Computed values

| Crystal | Symmetry | Theory | Remark | Result | measured |
|---|---|---|---|---|---|
| ScCrC2 | Pnma | DFT (r2SCAN) | the magnetic order is undecided | largest atomic moment 0.31 μB; magnetisation 0.09 T; size of the spin polarisation at Fermi level 31 %; lead of parallel spins over the best other order 2 meV per magnetic atom | - |
| Y4UPd15 | P4/mmm | DFT (r2SCAN) | the magnetic order is undecided | largest atomic moment 1.84 μB; magnetisation 0.07 T; size of the spin polarisation at Fermi level 25 % | - |
| VS | P63/mmc | DFT (r2SCAN) | - | largest atomic moment 2.22 μB; magnetisation 0.00 T; lead of parallel spins over the best other order -354 meV per magnetic atom | - |
| WSi15C16 | Cm | DFT (r2SCAN) | - | largest atomic moment 0.75 μB; magnetisation 0.00 T; lead of parallel spins over the best other order -8 meV per magnetic atom | - |
| Ca23NiGe4O32 | Cmmm | hybrid DFT (HSE06) | the magnetic order is undecided | largest atomic moment 1.74 μB; magnetisation 0.03 T | - |
| HfFe6Ga6 | Immm | DFT (r2SCAN) | - | largest atomic moment 2.53 μB; magnetisation 0.90 T; size of the spin polarisation at Fermi level 42 %; lead of parallel spins over the best other order 28 meV per magnetic atom | - |
| Cu8Sn3TaS12 | P1 | B3LYP | - | largest atomic moment 0.32 μB; magnetisation 0.02 T | - |
| rutile-type chromium(IV) oxide | - | DFT (r2SCAN) | - | largest atomic moment 1.83 μB; magnetisation 0.83 T; size of the spin polarisation at Fermi level 100 %; lead of parallel spins over the best other order 49.4 meV per magnetic atom | saturation magnetisation = 0.647 T (rutile, 293 K) |
| Ag8Hg4Sn3TcSe16 | Cm | r2SCAN+rVV10 | the magnetic order is undecided | largest atomic moment 0.61 μB; magnetisation 0.00 T; lead of parallel spins over the best other order -1 meV per magnetic atom | - |
| hexagonal FeInO3 | - | r2SCAN+rVV10 | - | largest atomic moment 3.67 μB; magnetisation 0.00 T; lead of parallel spins over the best other order -279 meV per magnetic atom | - |
| NiSb2O4 | P4_2/mbc | r2SCAN+U | - | largest atomic moment 1.70 μB; magnetisation 0.00 T; lead of parallel spins over the best other order -6 meV per magnetic atom | - |
| Mn2Pd5In | Pbam | DFT (r2SCAN) | - | largest atomic moment 4.20 μB; magnetisation 0.88 T; size of the spin polarisation at Fermi level 53 %; lead of parallel spins over the best other order 18 meV per magnetic atom | - |
| Ti7In3 | C2/m | DFT (r2SCAN) | - | largest atomic moment 0.97 μB; magnetisation 0.00 T; size of the spin polarisation at Fermi level 0.00 %; lead of parallel spins over the best other order -23 meV per magnetic atom | - |
| EuMoO4 (europium(II) molybdate) | I4_1/a | DFT (r2SCAN) | - | largest atomic moment 6.57 μB; magnetisation 0.98 T; lead of parallel spins over the best other order 13 meV per magnetic atom | - |
| Y12Ni6Tl | Im-3 | DFT (r2SCAN) | the magnetic order is undecided | largest atomic moment 0.10 μB; magnetisation 0.05 T; size of the spin polarisation at Fermi level 9 % | - |
| La9Ni5O19 | P4/mmm | DFT (r2SCAN) | - | largest atomic moment 1.50 μB; magnetisation 0.00 T; size of the spin polarisation at Fermi level 0.00 %; lead of parallel spins over the best other order -62 meV per magnetic atom | - |